Calculations on In5GaAsPSb4 (Cm) (+1% uniaxial strain along [100]) with BEEF-vdW yield a total energy per atom referenced to zero strain of 0.422 meV atom⁻¹ and a longitudinal stress in uniaxial tension (+) or compression (−) of 0.425 GPa. Calculations on HfZrPtSe6 (P3m1) (strained +2.25% in shear between [11-20] and [1-100]) with HSE06+D3(BJ) yield a total energy per atom referenced to zero strain of 2.052 meV atom⁻¹ and a shearing stress of 1.281 GPa. With r²SCAN, we obtain for ordered Ge0.75Si0.25 (R3m) ((0001)-plane biaxial strain: +1%) a total energy per atom referenced to zero strain of 2.386 meV atom⁻¹ and a mean biaxial stress (tension positive) of 1.869 GPa. With GGA-PBEsol, we obtain for cubic inverse perovskite Ca3GeO (uniaxial [001] strain of -0.75%) a total energy per atom referenced to zero strain of 0.403 meV atom⁻¹ and a longitudinal stress in uniaxial tension (+) or compression (−) of -0.914 GPa. Calculations on Ag3PO4 (P-3m1) (uniaxial [11-20] strain of +1%) with r²SCAN yield a total energy per atom referenced to zero strain of 0.290 meV atom⁻¹ and a longitudinal stress in uniaxial tension (+) or compression (−) of 0.675 GPa. With PET-OMAD-S (machine-learned potential), we obtain for blue gold (AuIn2) (uniaxial [111] strain of -1.6%) a total energy per atom referenced to zero strain of 0.958 meV atom⁻¹ and a longitudinal stress in uniaxial tension (+) or compression (−) of -0.849 GPa. Calculations on LuSc3S4F4 (I4mm) ((110)-plane biaxial strain: +0.75%) with GGA-PBEsol yield a total energy per atom referenced to zero strain of 0.979 meV atom⁻¹ and a mean biaxial stress (tension positive) of 1.491 GPa. Calculations on L12 TiAl3 (strained +3% in shear between [110] and [001]) with PET-MAD-S 1.6 (machine-learned potential) yield a total energy per atom referenced to zero strain of 3.294 meV atom⁻¹ and a shearing stress of 2.248 GPa. With r²SCAN, we obtain for MgZnCd2Te4 (Cm) (-1.5% biaxial strain in the (010) plane) a total energy per atom referenced to zero strain of 3.313 meV atom⁻¹ and a mean biaxial stress (tension positive) of -1.071 GPa. With GGA-PBEsol, we obtain for InGa2BSb4 (Pm) (+1% biaxial strain in the (001) plane) a total energy per atom referenced to zero strain of 1.833 meV atom⁻¹ and a mean biaxial stress (tension positive) of 1.073 GPa. With GGA-PBEsol, we obtain for chalcopyrite CuGaS2 ((001)-plane biaxial strain: -0.75%) a total energy per atom referenced to zero strain of 0.675 meV atom⁻¹ and a mean biaxial stress (tension positive) of -0.793 GPa. With r2SCAN-L, we obtain for Ga2AlP2As (I-4m2) (-1.5% biaxial strain in the (001) plane) a total energy per atom referenced to zero strain of 5.273 meV atom⁻¹ and a mean biaxial stress (tension positive) of -2.030 GPa. With GGA-PBEsol, we obtain for TlSbF4 (C2) ((001)-plane biaxial strain: -2%) (remark: doubtful: it relaxed to a cell whose proportions differ from the given one's by over 8%) a total energy per atom referenced to zero strain of 1.113 meV atom⁻¹ and a mean biaxial stress (tension positive) of -0.476 GPa. Calculations on Be2Hg4TeSe5 (Cm) (-4.5% biaxial strain in the (001) plane, other dimensions held) with GGA-PBEsol yield a total energy per atom referenced to zero strain of 45.23 meV atom⁻¹ and a mean biaxial stress (tension positive) of -7.025 GPa. With GGA-PBEsol, we obtain for ZnSiSb2 (I-42d) ((100)-plane biaxial strain: -0.5%) a total energy per atom referenced to zero strain of 0.376 meV atom⁻¹ and a mean biaxial stress (tension positive) of -0.448 GPa. With r²SCAN, we obtain for Ag3SO4F (P-43m) (-2% uniaxial strain along [110]) a total energy per atom referenced to zero strain of 0.409 meV atom⁻¹ and a longitudinal stress in uniaxial tension (+) or compression (−) of -0.479 GPa. With PET-OMat-S (machine-learned potential), we obtain for Ti2RuSi2 (Immm) ((001)-plane biaxial strain: -0.8%) a total energy per atom referenced to zero strain of 2.565 meV atom⁻¹ and a mean biaxial stress (tension positive) of -3.551 GPa. Calculations on fcc Pt ((110)-plane biaxial strain: +1%) with PET-OMAD-S (machine-learned potential) yield a total energy per atom referenced to zero strain of 2.365 meV atom⁻¹ and a mean biaxial stress (tension positive) of 2.653 GPa. Calculations on zircon-type ZrSiO4 ((110)-plane biaxial strain: +4.5%) with r²SCAN yield a total energy per atom referenced to zero strain of 42.60 meV atom⁻¹ and a mean biaxial stress (tension positive) of 13.43 GPa. Calculations on CsKWO2F4 (Cm) ((001)-plane biaxial strain: -1.5%) with PET-OMat-S (machine-learned potential) (remark: doubtful: it relaxed to a cell whose proportions differ from the given one's by over 8%) yield a total energy per atom referenced to zero strain of 1.090 meV atom⁻¹ and a mean biaxial stress (tension positive) of -0.527 GPa. With PET-MAD-S 1.6 (machine-learned potential), we obtain for Ca3Al2As4 (C2/c) ((010)-plane biaxial strain: +1.2%) a total energy per atom referenced to zero strain of 2.238 meV atom⁻¹ and a mean biaxial stress (tension positive) of 1.182 GPa. Calculations on SnTaNbO6 (Cm) (-1% biaxial strain in the (001) plane) with GGA-PBEsol yield a total energy per atom referenced to zero strain of 1.825 meV atom⁻¹ and a mean biaxial stress (tension positive) of -2.012 GPa. Calculations on InSn (P4/mmm) (uniaxial [100] strain of +1%) with r²SCAN (remark: doubtful: the k-mesh, or the interpolation on it, may be too coarse) yield a total energy per atom referenced to zero strain of 0.784 meV atom⁻¹ and a longitudinal stress in uniaxial tension (+) or compression (−) of 0.731 GPa. Calculations on ordered Sc0.5Al0.5N (P4/mmm) ((001)-plane biaxial strain: -2.4%) with PET-MAD-S 1.6 (machine-learned potential) yield a total energy per atom referenced to zero strain of 18.57 meV atom⁻¹ and a mean biaxial stress (tension positive) of -13.28 GPa.